Calculated properties

second intermediate in the aqueous cleavage of the Si-Ge bond of SiH2(GeH3)-GeH3 (a cluster model of SiGe) by F⁻ with NH4⁺, 3 further explicit waters, etchant at 1 mol/L, its parts already together, direct path with no adduct; at this point: with the bond broken and a new group on the center; ωB97M-V/SMD//B3LYP-D4; partial charge on the central Si from IAO population analysis 0.93 e; IAO-derived partial atomic charge on the Ge being displaced -0.41 e
third transition state in the aqueous cleavage of the Si-H bond of Si(SiH3)(PH2)(OH)-H (a cluster model of silicon with phosphorus) by F⁻, 3 further explicit waters, etchant at 1 mol/L, associative path; at this point: 2 H transfers; ωB97M-V/SMD//B3LYP-D4; partial charge on the central Si from IAO population analysis 1.23 e; IAO-derived partial atomic charge on the H being displaced -0.49 e
third transition state in the aqueous cleavage of the Si-Ge bond of SiH(GeH3)2-GeH3 (a cluster model of SiGe) by water, 3 further explicit waters, in pure water, associative path; at this point: 2 H transfers; ωB97M-V/SMD//B3LYP-D4; partial charge on the central Si from IAO population analysis 0.75 e; IAO-derived partial atomic charge on the Ge being displaced -0.10 e
TS3 for Si–N cleavage in Si(NH2)2F-NHSiH3 (Si3N4 cluster model) by H3PO4 in water, no further explicit waters, etchant at 1 mol/L, associative path; at this point: Si-N breaks; ωB97M-V/SMD//B3LYP-D4; partial charge on the central Si from IAO population analysis 1.96 e; IAO-derived partial atomic charge on the N being displaced -1.03 e
third transition state in the aqueous cleavage of the Si-Ge bond of SiH2(GeH3)-GeH3 (a cluster model of SiGe) by water (helped by ethylenediamine), 3 further explicit waters, etchant at 1 mol/L, associative path; at this point: H transfer; ωB97M-V/SMD//B3LYP-D4; partial charge on the central Si from IAO population analysis 0.87 e; IAO-derived partial atomic charge on the Ge being displaced -0.10 e
second intermediate in the aqueous cleavage of the Si-Ge bond of SiH2F-GeH3 (a cluster model of SiGe) by water, 3 further explicit waters, in pure water, associative path; at this point: with the bond broken and a new group on the center; ωB97M-V/SMD//B3LYP-D4; partial charge on the central Si from IAO population analysis 1.44 e; IAO-derived partial atomic charge on the Ge being displaced -0.32 e; Wiberg bond order (WBO) of the new silicon–oxygen bond 0.79
second transition state of water attack on the SiGe model cluster SiH2(OH)-Ge(GeH3)3 in aqueous solution (Si–Ge cleavage pathway), 3 further explicit waters, in pure water, direct path with no adduct; at this point: H transfer; ωB97M-V/SMD//B3LYP-D4; partial charge on the central Si from IAO population analysis 1.39 e; IAO-derived partial atomic charge on the Ge being displaced -0.28 e
the third transition state in the aqueous cleavage of the Si-Si bond of Si(SiH3)2(OH)-SiH3 (a cluster model of silicon) by HF, 6 further explicit waters, etchant at 1 mol/L, associative path; at this point: H transfer; ωB97M-V/SMD//B3LYP-D4; partial charge on the central Si from IAO population analysis 1.10 e; IAO-derived partial atomic charge on the Si being displaced -0.09 e
intermediate in the aqueous cleavage of the Si-Si bond of SiH-Si across the dimer of a nine-atom cage cut from Si(100) and capped with H (a cluster model of silicon) by water, 3 further explicit waters, in pure water, direct path with no adduct; at this point: with the bond broken and a new group on the center; ωB97M-V/SMD//B3LYP-D4; partial charge on the central Si from IAO population analysis 0.67 e; IAO-derived partial atomic charge on the Si being displaced -0.39 e; Wiberg bond order (WBO) of the new silicon–oxygen bond 0.71
third transition state in the aqueous cleavage of the Si-Si bond of Si(SiH3)(SnH3)(OH)-SiH3 (a cluster model of SiGeSn) by F⁻, 3 further explicit waters, etchant at 1 mol/L, associative path; at this point: H transfer; ωB97M-V/SMD//B3LYP-D4; partial charge on the central Si from IAO population analysis 1.04 e; IAO-derived partial atomic charge on the Si being displaced -0.09 e
the second intermediate in the aqueous cleavage of the Si-Si bond of Si(OH)3-SiH2OH (a cluster model of silicon) by HF2⁻, 3 further explicit waters, etchant at 1 mol/L, associative path; at this point: with the bond broken and a new group on the center; ωB97M-V/SMD//B3LYP-D4; partial charge on the central Si from IAO population analysis 1.98 e; IAO-derived partial atomic charge on the Si being displaced 0.18 e; Wiberg bond order (WBO) of the new silicon–fluorine bond 0.61
second intermediate in the aqueous cleavage of the Si-Si bond of SiH(OH)-Si on an edge of a ten-atom cage cut from silicon and capped with H, as on a (100) face (a cluster model of silicon) by HF2⁻, 3 further explicit waters, etchant at 1 mol/L, associative path; at this point: with the bond broken and a new group on the center; ωB97M-V/SMD//B3LYP-D4; partial charge on the central Si from IAO population analysis 1.29 e; IAO-derived partial atomic charge on the Si being displaced -0.38 e; Wiberg bond order (WBO) of the new silicon–fluorine bond 0.60
the second intermediate in the aqueous cleavage of the Si-Ge bond of Si(GeH3)(OH)2-GeH3 (a cluster model of SiGe) by water (helped by NH3), 3 further explicit waters, etchant at 1 mol/L, associative path; at this point: with the bond broken and a new group on the center; ωB97M-V/SMD//B3LYP-D4; partial charge on the central Si from IAO population analysis 1.55 e; IAO-derived partial atomic charge on the Ge being displaced -0.38 e
second intermediate in the aqueous cleavage of the Si-Si bond of SiH2(OH)-SiH3 (a cluster model of silicon) by HF2⁻, 3 further explicit waters, etchant at 1 mol/L, associative path; at this point: with the bond broken and a new group on the center; ωB97M-V/SMD//B3LYP-D4; partial charge on the central Si from IAO population analysis 1.45 e; IAO-derived partial atomic charge on the Si being displaced -0.27 e; Wiberg bond order (WBO) of the new silicon–fluorine bond 0.60
third transition state in the aqueous cleavage of the Si-Si bond of Si(SiH3)2F-SiH3 (a cluster model of silicon) by F⁻, 3 further explicit waters, etchant at 1 mol/L, associative path; at this point: Si-O forms and H transfer; ωB97M-V/SMD//B3LYP-D4; partial charge on the central Si from IAO population analysis 1.14 e; IAO-derived partial atomic charge on the Si being displaced -0.14 e; forming-bond Si–O Wiberg index 0.28
second intermediate in the aqueous cleavage of the Si-Si bond of SiH2(OH)-SiH(SiH3)2 (a cluster model of silicon) by F⁻, 3 further explicit waters, etchant at 1 mol/L, associative path; at this point: with the bond broken and a new group on the center; ωB97M-V/SMD//B3LYP-D4; partial charge on the central Si from IAO population analysis 1.44 e; IAO-derived partial atomic charge on the Si being displaced -0.45 e; Wiberg bond order (WBO) of the new silicon–fluorine bond 0.58
the second intermediate in the aqueous cleavage of the Si-Si bond of Si(SiH3)(NH2)(OH)-SiH3 (a cluster model of silicon with nitrogen) by OH⁻, 3 further explicit waters, etchant at 1 mol/L, associative path; at this point: with the bond broken and a new group on the center; ωB97M-V/SMD//B3LYP-D4; partial charge on the central Si from IAO population analysis 1.48 e; IAO-derived partial atomic charge on the Si being displaced -0.28 e
third transition state in the aqueous cleavage of the Si-Si bond of Si(OH)-Si across the dimer of a nine-atom cage cut from Si(100) and capped with H (a cluster model of silicon) by HF, 3 further explicit waters, etchant at 1 mol/L, associative path; at this point: 2 H transfers; ωB97M-V/SMD//B3LYP-D4; partial charge on the central Si from IAO population analysis 1.15 e; IAO-derived partial atomic charge on the Si being displaced -0.23 e
third transition state in the aqueous cleavage of the Si-Ge bond of SiH2F-GeH3 (a cluster model of SiGe) by water, 3 further explicit waters, in pure water, associative path; at this point: 2 H transfers; ωB97M-V/SMD//B3LYP-D4; partial charge on the central Si from IAO population analysis 1.42 e; IAO-derived partial atomic charge on the Ge being displaced -0.14 e
third transition state in the aqueous cleavage of the Si-H bond of Si-H at a corner of a ten-atom cage cut from silicon and capped with H, as on a (111) face (a cluster model of silicon) by F⁻, 3 further explicit waters, etchant at 1 mol/L, associative path; at this point: 2 H transfers; ωB97M-V/SMD//B3LYP-D4; partial charge on the central Si from IAO population analysis 0.59 e; IAO-derived partial atomic charge on the H being displaced -0.40 e
second TS in the aqueous Si-Ge bond-breaking reaction between HF and the SiH(GeH3)(SiH3)-GeH3 cluster model of SiGe, 3 further explicit waters, etchant at 1 mol/L, associative path; at this point: Si-Ge breaks; ωB97M-V/SMD//B3LYP-D4; partial charge on the central Si from IAO population analysis 0.76 e; IAO-derived partial atomic charge on the Ge being displaced -0.33 e
second intermediate in the aqueous cleavage of the Si-Ge bond of Si(OSiH3)(GeH3)2-GeH3 (a cluster model of SiGe under its native oxide) by HF2⁻, 3 further explicit waters, etchant at 1 mol/L, associative path; at this point: with the bond broken and a new group on the center; ωB97M-V/SMD//B3LYP-D4; partial charge on the central Si from IAO population analysis 1.14 e; IAO-derived partial atomic charge on the Ge being displaced -0.36 e; Wiberg bond order (WBO) of the new silicon–fluorine bond 0.59
third transition state in the aqueous cleavage of the Si-C bond of Si(OH)3-CH2SiH3 (a cluster model of SiC or SiCO) by acid hydrolysis with H3O⁺, 2 further explicit waters, etchant at 1 mol/L, dissociative path; at this point: Si-O forms; ωB97M-V/SMD//B3LYP-D4; partial charge on the central Si from IAO population analysis 1.91 e; IAO-derived partial atomic charge on the C being displaced -0.90 e
the second transition state in the aqueous cleavage of the Si-Si bond of SiF2-Si on an edge of a ten-atom cage cut from silicon and capped with H, as on a (100) face (a cluster model of silicon) by HF, 3 further explicit waters, etchant at 1 mol/L, associative path; at this point: Si-Si breaks and 2 H transfers; ωB97M-V/SMD//B3LYP-D4; partial charge on the central Si from IAO population analysis 1.69 e; IAO-derived partial atomic charge on the Si being displaced -0.40 e
intermediate in the aqueous cleavage of the Si-H bond of Si(SiH3)3-H (a cluster model of silicon) by NH3, 3 further explicit waters, etchant at 1 mol/L, direct path with no adduct; at this point: with the bond broken and a new group on the center; ωB97M-V/SMD//B3LYP-D4; partial charge on the central Si from IAO population analysis 0.32 e; IAO-derived partial atomic charge on the H being displaced -0.51 e; Wiberg bond order (WBO) of the new silicon–nitrogen bond 0.71
second intermediate in the aqueous cleavage of the Si-H bond of SiH(SiH3)2-H (a cluster model of silicon) by OH⁻, 4 further explicit waters, etchant at 1 mol/L, associative path; at this point: with the bond broken and a new group on the center; ωB97M-V/SMD//B3LYP-D4; partial charge on the central Si from IAO population analysis 0.69 e; IAO-derived partial atomic charge on the H being displaced -0.49 e; Wiberg bond order (WBO) of the new silicon–oxygen bond 0.77
3rd TS of Si-O scission in SiO2 wet etching (etchant HCl, water solvent, cluster model SiF3-OSi(OH)3), 3 further explicit waters, etchant at 1 mol/L, its parts already together, associative path; at this point: Si-O breaks; ωB97M-V/SMD//B3LYP-D4; partial charge on the central Si from IAO population analysis 1.89 e; IAO-derived partial atomic charge on the O being displaced -0.90 e
second intermediate in the aqueous cleavage of the Si-C bond of Si(OH)3-CH2SiH3 (a cluster model of SiC or SiCO) by acid hydrolysis with H3O⁺, 2 further explicit waters, etchant at 1 mol/L, dissociative path; at this point: with the bond broken and nothing in its place; ωB97M-V/SMD//B3LYP-D4; partial charge on the central Si from IAO population analysis 1.92 e; IAO-derived partial atomic charge on the C being displaced -0.89 e
second transition state in the aqueous cleavage of the Si-C bond of Si(CH2SiH3)(OH)2-CH2SiH3 (a cluster model of SiC or SiCO) by HF, 3 further explicit waters, etchant at 1 mol/L, dissociative path; at this point: 2 H transfers; ωB97M-V/SMD//B3LYP-D4; partial charge on the central Si from IAO population analysis 1.76 e; IAO-derived partial atomic charge on the C being displaced -0.89 e
second intermediate in the aqueous cleavage of the Si-Si bond of Si(OSiH3)2(SiH3)-SiH3 (a cluster model of silicon under its native oxide) by OH⁻, 3 further explicit waters, etchant at 1 mol/L, associative path; at this point: with the bond broken and a new group on the center; ωB97M-V/SMD//B3LYP-D4; partial charge on the central Si from IAO population analysis 1.52 e; IAO-derived partial atomic charge on the Si being displaced -0.31 e
third transition state in the aqueous cleavage of the Si-Si bond of Si(OH)3-SiH3 (a cluster model of silicon) by water (helped by NH3), 3 further explicit waters, etchant at 1 mol/L, associative path; at this point: H transfer; ωB97M-V/SMD//B3LYP-D4; partial charge on the central Si from IAO population analysis 1.91 e; IAO-derived partial atomic charge on the Si being displaced -0.05 e
intermediate 2 of the Si(GeH3)(OH)2-GeH3 + HF2⁻ reaction in water (Si–Ge scission, cluster model of SiGe), no further explicit waters, etchant at 1 mol/L, associative path; at this point: with the bond broken and a new group on the center; ωB97M-V/SMD//B3LYP-D4; partial charge on the central Si from IAO population analysis 1.61 e; IAO-derived partial atomic charge on the Ge being displaced -0.33 e; Wiberg bond order (WBO) of the new silicon–fluorine bond 0.60